- Sr2TiRuO6 (I4/m): TPSS near-Fermi-level density of states (DOS, window half-width ≈ 0.4 eV) 0.253 states/eV per atom, degree of spin polarisation around EF -67.69 %, maximum atom-resolved spin moment 1.369 Bohr magnetons
- SnGeC4 (P3m1): r2SCAN (remark: doubtful: the cell is unstable against strain in DFT) single-crystal elastic constant C11 38.77 GPa, single-crystal elastic constant C12 370.6 GPa, single-crystal elastic constant C13 70.55 GPa, single-crystal elastic constant C33 512.0 GPa, single-crystal elastic constant C44 75.65 GPa